* Tl2Se [P-3m1]: r²SCAN atomic volume 33.3 A^3/atom